Al3Cu7Ru2 (P3m1, #156)
functional: DFT-LDA
electronic DOS in a window of about ±0.4 eV centered on the Fermi energy: 0.502 states/eV per atom

Mo2WTaSe8 (Cm, #8), Nb-on-Mo substitution (Nb(Mo)) (site 1 of 2), 1 of 4 replaced
functional: r2SCAN+D3(BJ)
remark: doubtful: the cells may differ in a second way, such as a distortion that only some of them made, so their differences needn't come from the stated change
substitution energy E_sub: -0.68 eV

Li2BaGeO4 (I-42m), (100) surface, 8.1 Å film
functional: HSE06 hybrid DFT
calculated VBM–CBM gap: 4.40 eV

PtTe5 (Cmmm), Au substituting for Pt, 1 in 6
functional: optPBE-vdW
electronic DOS in a window of about ±0.4 eV centered on the Fermi energy: 0.326 states/eV per atom

Tl5Cl3Br2 (C2/m)
functional: DFT-LDA
calculated minimum direct band gap: 2.236 eV

Ge2S3Se (Cm, #8), Te-on-Se substitution (Te(Se)), 1 of 6 replaced
functional: PBEsol+D3(BJ)
remark: doubtful: it includes the strain energy of another functional's geometry
substitution energy E_sub: 0.57 eV

IrRuMnNb (F-43m, #216)
functional: DFT-LDA
remark: doubtful: it includes the strain energy of another functional's geometry
formation energy per atom: -0.08 eV atom⁻¹

AlNbHf2 (010) surface (Cmcm, #63), 4.9 Å thick layer
functional: HSEsol
remark: doubtful: it includes the strain energy of another functional's geometry
surface formation energy: 2.26 J/m^2

Zn2Au2Ni (001) surface (C2/m, #12), 10.6 Å thick layer
functional: r2SCAN meta-GGA
E_vac − E_F: 4.46 eV

Ga19Al2Ir6Sc3 (C2, #5), dopants on nearby sites
functional: r2SCAN meta-GGA
electronic DOS in a window of about ±0.4 eV centered on the Fermi energy: 0.398 states/eV per atom

wolframite-type gallium niobate (001) surface, 9.9 Å thick layer
functional: MACE-MPA-0 (machine-learned potential)
surface formation energy: 0.95 J/m^2

Sn4Sb3Te (Cmmm)
functional: SOGGA11
electronic DOS in a window of about ±0.4 eV centered on the Fermi energy: 0.463 states/eV per atom